Relaxed structures from a DFT study of the aqueous cleavage of the Ga-N bond of Ga(OH)2(H2O)-NHGa(OH)2(H2O) (a cluster model of GaN) by acetic acid; 3 further explicit waters

They can include metastable forms and fragments. Learned potentials proposed many of the starting structures.

An intermediate (2 C, 2 Ga, 19 H, 1 N and 11 O atoms, singlet), relaxed in B3LYP-D4 in a continuum of water:
35
pbc="F F F"
O 0.919 -1.143 2.2
Ga -0.846 -0.622 1.975
O -0.969 1.238 2.198
O -1.933 -1.586 3.112
N -1.33 -0.841 0.074
Ga -0.51 0.371 -1.246
O -1.428 0.849 -2.783
O 1.178 1.219 -0.823
O -1.393 2.006 -0.294
O 0.483 -1.154 -2.107
C 1.697 -1.551 -1.939
C 2.042 -2.889 -2.542
O 2.558 -0.89 -1.313
O -3.703 1.867 -1.753
O 1.402 2.335 1.493
O 3.037 0.421 2.589
H 1.014 -2.093 2.36
H -1.429 1.507 3.006
H -3.97 2.689 -2.191
H -3 1.475 -2.333
H -2.348 -0.735 0.003
H -2.87 -1.388 2.963
H 1.883 0.498 -0.913
H -2.33 2.094 -0.595
H -1.386 1.867 0.695
H -1.131 -1.805 -0.209
H 3.11 -3.112 -2.433
H 1.76 -2.9 -3.606
H 1.448 -3.669 -2.038
H 1.275 1.681 0.086
H -1.312 0.194 -3.487
H 0.539 2.022 1.868
H 2.074 1.762 1.938
H 3.198 0.502 3.541
H 2.272 -0.215 2.504

The products' complex (2 C, 2 Ga, 19 H, 1 N and 11 O atoms, singlet), relaxed in B3LYP-D4 in a continuum of water:
35
pbc="F F F"
O -0.492 2.165 2.257
Ga -0.452 0.362 2.69
O -0.491 -0.036 4.484
O -1.818 -0.55 1.8
N 1.131 -0.43 1.781
Ga -0.387 1.008 -1.46
O -1.156 2.449 -0.213
O -1.75 -0.205 -0.758
O 1.255 1.193 -0.589
O -0.75 -2.318 -1.853
C 0.15 -1.786 -2.555
C 1.059 -2.645 -3.398
O 0.361 -0.523 -2.593
O -0.914 2.005 -2.922
O -0.57 -2.945 0.984
O 2.04 2.898 1.344
H -2.118 2.55 -0.286
H -0.104 0.674 5.017
H -0.727 1.526 -3.742
H -2.689 -0.477 2.217
H 0.956 -1.417 1.556
H -1.514 -1.119 -1.114
H -1.136 -2.207 1.299
H 1.959 0.787 -1.115
H 0.419 2.515 2.131
H 1.279 0.081 0.886
H 1.17 -2.207 -4.401
H 0.686 -3.674 -3.469
H 2.058 -2.654 -2.931
H -1.82 -0.286 0.254
H -0.947 2.333 0.783
H 1.991 -0.372 2.333
H -0.559 -2.835 0.014
H 2.08 3.804 1.004
H 1.796 2.335 0.562

The reactants' complex (2 C, 2 Ga, 19 H, 1 N and 11 O atoms, singlet), relaxed in B3LYP-D4 in a continuum of water:
35
pbc="F F F"
O 0.326 3.163 2.018
Ga 0.082 1.478 1.29
O -0.654 0.009 2.197
O -1.71 2.101 0.526
N 0.86 1.083 -0.479
Ga 0.03 -0.209 -1.719
O 1.477 -1.176 -2.358
O -0.875 0.8 -3.007
O -1.299 -1.282 -0.99
O 0.105 -2.243 1.376
C 1.375 -2.477 1.141
C 1.643 -3.779 0.446
O 2.274 -1.685 1.439
O -1.514 3.15 -1.91
O -3.298 0.029 0.117
O 1.891 0.802 2.253
H 1.132 3.205 2.551
H -1.614 -0.057 2.079
H -1.626 2.57 -0.356
H -2.37 1.362 0.371
H 0.911 1.971 -0.99
H 1.193 -1.981 -2.816
H -0.347 0.907 -3.812
H -0.942 -1.821 -0.264
H -2.589 -0.509 -0.349
H 1.834 0.793 -0.345
H 1.042 -4.585 0.891
H 1.33 -3.672 -0.605
H 2.711 -4.025 0.481
H -0.759 3.75 -2.01
H -1.25 2.311 -2.388
H 2.689 1.292 1.998
H -3.999 0.165 -0.538
H -0.119 -1.29 1.762
H 2.058 -0.151 2
